Calculated properties

[HSE06] monoclinic AlWO4 in C2/m: calculated energy gap = 2.33 eV